First-principles data

We ran PBEsol+SOC on CsRbCaThSe4 (P2/m) (remark: doubtful: it includes the strain energy of another functional's geometry) and found that its E_form is -1.6 eV per atom. We ran DFT-LDA on Mg2Zn2HfSnO8 (C2/m, monoclinic) (remark: doubtful: it includes the strain energy of another functional's geometry) and found that its E_form is -2.6 eV per atom. When Si2Se3S (Fmm2, orthorhombic) is calculated with DFT (r2SCAN) (remark: doubtful: it relaxed to a cell whose proportions differ from the given one's by over 8%), the E_form is 0.2 eV per atom. When In3Al2P4N (Imm2) is calculated with DFT (r2SCAN), the E_form is -0.4 eV per atom. When HfZrPt2Ga4 (Amm2, orthorhombic) is calculated with DFT-LDA (remark: doubtful: it includes the strain energy of another functional's geometry), the E_form is -0.8 eV per atom. When KHIBr (P6_3mc, hexagonal) is calculated with DFT-LDA (remark: doubtful: it includes the strain energy of another functional's geometry), the E_form is -1.1 eV per atom. When CdBe3S3Se (Pmm2) is calculated with SevenNet-l3i5+D3(BJ) (machine-learned potential), the E_form is -0.9 eV per atom. When Pb6Se3TeS2 (C2/m) is calculated with DFT (r2SCAN), the E_form is -0.6 eV per atom.